First-principles data

Ga4AsSb3 (Cm), neutral As vacancy (site 1 of 2), 32-atom cell, from the pure elements by DFT-HSE06 (remark: doubtful: it includes the strain energy of another functional's geometry) → formation energy 3.37 eV
wolframite-type indium niobate, Mn atom occupying an In lattice site, sublattice concentration 1/4 by DFT-r2SCAN → lattice constant a 4.809 Å, lattice constant b 5.776 Å, lattice constant c 5.099 Å, mean distance from the doped site to its 6 nearest neighbours 2.052 Å, change in volume per atom -2.439 %